crystal; space group; functional; result
LiZnInF6; P42nm, #102; DFT-r2SCAN; "electric field gradient Vzz at Li -0.041 ×10²¹ V/m²; asymmetry parameter of the electric field gradient at Li 0.24; magnitude of e²qQ/h at the Li site 0.039 MHz; highest Li NQR frequency 0.020 MHz; electric field gradient Vzz at Zn 1.98 ×10²¹ V/m²; asymmetry parameter of the electric field gradient at Zn 0.13"
Ti2Ir2Au; P4/mbm; DFT-r2SCAN; "electric field gradient Vzz at Ti 4.73 ×10²¹ V/m²; asymmetry parameter of the electric field gradient at Ti 0.47; magnitude of e²qQ/h at the Ti site 28.2 MHz; highest Ti NQR frequency 5.91 MHz"
BaScPt2Al; I-4m2, #119; DFT-r2SCAN; "electric field gradient Vzz at Ba 7.72 ×10²¹ V/m²; asymmetry parameter of the electric field gradient at Ba 0.00; magnitude of e²qQ/h at the Ba site 44.1 MHz; highest Ba NQR frequency 22.0 MHz; electric field gradient Vzz at Sc 3.31 ×10²¹ V/m²; asymmetry parameter of the electric field gradient at Sc 0.00"
TaNbNiRh; P4mm, #99; DFT-r2SCAN; "electric field gradient Vzz at Rh -11.8 ×10²¹ V/m²; asymmetry parameter of the electric field gradient at Rh 0.00"
YAlSn2; P4/mmm; DFT-r2SCAN; "electric field gradient Vzz at Y 0.09 ×10²¹ V/m²; asymmetry parameter of the electric field gradient at Y 0.00; electric field gradient Vzz at Al 1.79 ×10²¹ V/m²; asymmetry parameter of the electric field gradient at Al 0.00; magnitude of e²qQ/h at the Al site 6.35 MHz; highest Al NQR frequency 1.90 MHz"
Pd8AgGa2; C2/m, #12; DFT-r2SCAN; "electric field gradient Vzz at Ag -3.25 ×10²¹ V/m²; asymmetry parameter of the electric field gradient at Ag 0.10; electric field gradient Vzz at Ga -6.72 ×10²¹ V/m²; asymmetry parameter of the electric field gradient at Ga 0.44; magnitude of e²qQ/h at the Ga site 27.8 MHz; highest Ga NQR frequency 14.3 MHz"
CsRb2K3F6; C2/m, #12; DFT-r2SCAN; "electric field gradient Vzz at Cs -5.67 ×10²¹ V/m²; asymmetry parameter of the electric field gradient at Cs 0.48; magnitude of e²qQ/h at the Cs site 0.470 MHz; highest Cs NQR frequency 0.098 MHz; electric field gradient Vzz at Rb -2.91 ×10²¹ V/m²; asymmetry parameter of the electric field gradient at Rb 0.29"
LaRhSbO; P4/nmm, #129; DFT-r2SCAN; "electric field gradient Vzz at La 8.72 ×10²¹ V/m²; asymmetry parameter of the electric field gradient at La 0.00; magnitude of e²qQ/h at the La site 43.4 MHz; highest La NQR frequency 9.31 MHz; electric field gradient Vzz at Rh 2.42 ×10²¹ V/m²; asymmetry parameter of the electric field gradient at Rh 0.00"
Ba2ZnGa3Ge4; P-4m2, #115; DFT-r2SCAN; "electric field gradient Vzz at Ba 1.38 ×10²¹ V/m²; asymmetry parameter of the electric field gradient at Ba 0.11; magnitude of e²qQ/h at the Ba site 7.90 MHz; highest Ba NQR frequency 3.96 MHz; electric field gradient Vzz at Zn -0.08 ×10²¹ V/m²; asymmetry parameter of the electric field gradient at Zn 0.00"
K2Pa2S5; Cmce, #64; r2SCAN+rVV10; "electric field gradient Vzz at K -1.81 ×10²¹ V/m²; asymmetry parameter of the electric field gradient at K 0.78; magnitude of e²qQ/h at the K site 2.64 MHz; highest K NQR frequency 1.45 MHz"
Ti4CBi2N; P-3m1, #164; DFT-r2SCAN; "electric field gradient Vzz at N -0.48 ×10²¹ V/m²; asymmetry parameter of the electric field gradient at N 0.00; magnitude of e²qQ/h at the N site 0.238 MHz; highest N NQR frequency 0.179 MHz"
NaCuCrSe3; P21/m, #11; DFT-r2SCAN; "electric field gradient Vzz at Na 0.29 ×10²¹ V/m²; asymmetry parameter of the electric field gradient at Na 0.38; magnitude of e²qQ/h at the Na site 0.730 MHz; highest Na NQR frequency 0.374 MHz; electric field gradient Vzz at Cu 3.45 ×10²¹ V/m²; asymmetry parameter of the electric field gradient at Cu 0.76"
Sr2Cu3InGe4; P-4m2, #115; DFT-r2SCAN; "electric field gradient Vzz at Sr 2.89 ×10²¹ V/m²; asymmetry parameter of the electric field gradient at Sr 0.51; magnitude of e²qQ/h at the Sr site 21.3 MHz; highest Sr NQR frequency 3.48 MHz; electric field gradient Vzz at In -4.84 ×10²¹ V/m²; asymmetry parameter of the electric field gradient at In 0.00"
CaMg2WO6; R3, #146; DFT-r2SCAN; "electric field gradient Vzz at Ca 2.98 ×10²¹ V/m²; asymmetry parameter of the electric field gradient at Ca 0.00; magnitude of e²qQ/h at the Ca site 2.94 MHz; highest Ca NQR frequency 0.630 MHz; electric field gradient Vzz at W 5.53 ×10²¹ V/m²; asymmetry parameter of the electric field gradient at W 0.00"
Sn6GeF16; C2/c, #15; r2SCAN+rVV10; "electric field gradient Vzz at Ge 1.08 ×10²¹ V/m²; asymmetry parameter of the electric field gradient at Ge 0.06; magnitude of e²qQ/h at the Ge site 5.14 MHz; highest Ge NQR frequency 0.856 MHz"
Ba2NpSe2S2; I4/mmm, #139; r2SCAN+rVV10; "electric field gradient Vzz at S -2.71 ×10²¹ V/m²; asymmetry parameter of the electric field gradient at S 0.63; magnitude of e²qQ/h at the S site 4.55 MHz; highest S NQR frequency 2.42 MHz"
Fr4Ag6S5; P31m, #157; r2SCAN+rVV10; "electric field gradient Vzz at Ag -22.4 ×10²¹ V/m²; asymmetry parameter of the electric field gradient at Ag 0.06"
Y2MgZn2; Cmmm; DFT-r2SCAN; "electric field gradient Vzz at Zn 5.83 ×10²¹ V/m²; asymmetry parameter of the electric field gradient at Zn 0.62; magnitude of e²qQ/h at the Zn site 17.2 MHz; highest Zn NQR frequency 4.84 MHz"
Sr3MgRe2N6; P-3m1; DFT-r2SCAN; "electric field gradient Vzz at Mg -0.64 ×10²¹ V/m²; asymmetry parameter of the electric field gradient at Mg 0.00; magnitude of e²qQ/h at the Mg site 3.08 MHz; highest Mg NQR frequency 0.925 MHz; electric field gradient Vzz at Re 42.1 ×10²¹ V/m²; asymmetry parameter of the electric field gradient at Re 0.00"
HfTa3N6; P21/m, #11; DFT-r2SCAN; "electric field gradient Vzz at Hf 4.40 ×10²¹ V/m²; asymmetry parameter of the electric field gradient at Hf 0.34; magnitude of e²qQ/h at the Hf site 359 MHz; highest Hf NQR frequency 76.0 MHz"
KBaRhF6; F-43m, #216; DFT-r2SCAN; "electric field gradient Vzz at K 0.00 ×10²¹ V/m²; electric field gradient Vzz at Ba 0.00 ×10²¹ V/m²; electric field gradient Vzz at Rh 0.00 ×10²¹ V/m²; electric field gradient Vzz at F 12.7 ×10²¹ V/m²; asymmetry parameter of the electric field gradient at F 0.18"
Ca2Al; Pnma, #62; DFT-r2SCAN; "electric field gradient Vzz at Al 2.18 ×10²¹ V/m²; asymmetry parameter of the electric field gradient at Al 0.68; magnitude of e²qQ/h at the Al site 7.73 MHz; highest Al NQR frequency 2.16 MHz"
Ba2PdZn4Si3; P-4m2; DFT-r2SCAN; "electric field gradient Vzz at Ba -3.20 ×10²¹ V/m²; asymmetry parameter of the electric field gradient at Ba 0.56; magnitude of e²qQ/h at the Ba site 18.3 MHz; highest Ba NQR frequency 9.59 MHz; electric field gradient Vzz at Pd 11.4 ×10²¹ V/m²; asymmetry parameter of the electric field gradient at Pd 0.00"
CaLaMg2Au4; P4/mmm; DFT-r2SCAN; "electric field gradient Vzz at Ca 0.40 ×10²¹ V/m²; asymmetry parameter of the electric field gradient at Ca 0.00; magnitude of e²qQ/h at the Ca site 0.390 MHz; highest Ca NQR frequency 0.084 MHz"
CaMg4V3O12; Cc, #9; r2SCAN+U; "electric field gradient Vzz at Ca 1.78 ×10²¹ V/m²; asymmetry parameter of the electric field gradient at Ca 0.46; magnitude of e²qQ/h at the Ca site 1.75 MHz; highest Ca NQR frequency 0.368 MHz"
InUCl5; C2/c; r2SCAN+U; "electric field gradient Vzz at In 2.04 ×10²¹ V/m²; asymmetry parameter of the electric field gradient at In 0.01; magnitude of e²qQ/h at the In site 38.1 MHz; highest In NQR frequency 6.34 MHz"
Sc6PdAl3; P21/m; DFT-r2SCAN; "electric field gradient Vzz at Pd 2.84 ×10²¹ V/m²; asymmetry parameter of the electric field gradient at Pd 0.30; magnitude of e²qQ/h at the Pd site 45.3 MHz; highest Pd NQR frequency 13.3 MHz"
Y3Au4; R-3, #148; DFT-r2SCAN; "electric field gradient Vzz at Y -1.57 ×10²¹ V/m²; asymmetry parameter of the electric field gradient at Y 0.94"
Y4RuIr; C2/c, #15; DFT-r2SCAN; "electric field gradient Vzz at Ru -14.7 ×10²¹ V/m²; asymmetry parameter of the electric field gradient at Ru 0.16; magnitude of e²qQ/h at the Ru site 164 MHz; highest Ru NQR frequency 48.9 MHz"
V4W5Mo; P4/mmm; DFT-r2SCAN; "electric field gradient Vzz at Mo 0.28 ×10²¹ V/m²; asymmetry parameter of the electric field gradient at Mo 0.00; magnitude of e²qQ/h at the Mo site 0.148 MHz; highest Mo NQR frequency 0.044 MHz"
Na4EuSi2Se6; C2, #5; r2SCAN+rVV10; "electric field gradient Vzz at Eu -2.95 ×10²¹ V/m²; asymmetry parameter of the electric field gradient at Eu 0.08; magnitude of e²qQ/h at the Eu site 64.4 MHz; highest Eu NQR frequency 19.3 MHz; electric field gradient Vzz at Si -3.27 ×10²¹ V/m²; asymmetry parameter of the electric field gradient at Si 0.10"
YNiRh; Imma; DFT-r2SCAN; "electric field gradient Vzz at Rh -8.62 ×10²¹ V/m²; asymmetry parameter of the electric field gradient at Rh 0.38"